Computed values

crystal & symmetry & method & result \\
\hline
TaPtSi & Cmcm & MS-B86bl & volume 15.1 Å³/atom \\
NbMo$_7$ & P4/mmm & MS0 & calculated band gap 0.00 eV \\